Calculated properties

Q: What does transition-state theory on r2SCAN+rVV10 give for the reaction [C4H9O3P]H* + Ru(EtCp)(dmpd) → [C4H9O3P]Ru(EtCp)* + Hdmpd (Ru(EtCp)(dmpd) = (2,4-dimethylpentadienyl)(ethylcyclopentadienyl)ruthenium) at a full inhibitor layer of butylphosphonic acid (bound by BuPO3H2 + OH* → PC4H10O3* + H2O; 0.7 per nm²) on methylated amorphous SiO2 (a model of SiOCH), with 2.8 Si-CH3 and 1.4 OH per nm² (1.45 nm² cell, gas at 10 Pa) (remark: not checked against measurements; from a constrained structure, not a true saddle; one patch of a glass that a learned potential made; the slab may have a lower form; the top may be a constrained point on the way into the layer; with estimated vibrations)?
A: The lg(r_net / s⁻¹) per site, competing pathways excluded, T = 150 °C is -11.0, the lg(r_net / s⁻¹) per site, competing pathways excluded, T = 250 °C is -9.1 and the lg(r_net / s⁻¹) per site, competing pathways excluded, T = 350 °C is -7.8.